1. zinc-blende indium monophosphide (F4̄3m), Ni at an interstitial site, charge +1, 1 unpaired electron: r2SCAN nearest-neighbor Ni–P distance 2.26 Å, spring constant for stretching between nickel and the closest phosphorus atom 3.7 eV/Å², Ni–P distance (2nd to 3rd nearest P atoms) 2.37 Å, radial force constant kr between Ni and each of the 2nd to 3rd closest neighbouring P atoms 2.4 eV/Å², shortest Ni–In distance around Ni (×2) 2.70 Å, stretching force constant between nickel and each of its 2 nearest indium atoms 2.4 eV/Å²